First-principles data

At the r2SCAN molecular dynamics level, one impact of a neutral 25 eV Ar atom on β-Si3N4(0001) with 6.0 NH2/nm² and 6.0 NH/nm² after substituting Cl for 4.0 NH2/nm² (incident along the normal, aimed at a point 0.1 Å from the highest Si atom, on a line that passes 0.53 Å from H 0.8 Å above the top and 0.93 Å from N at the top, slab at 0 K, at the moment of the greatest force on the projectile) (remark: the total energy wasn't well conserved; one trajectory, not a mean) shows a kinetic energy of the projectile of 14.34 eV.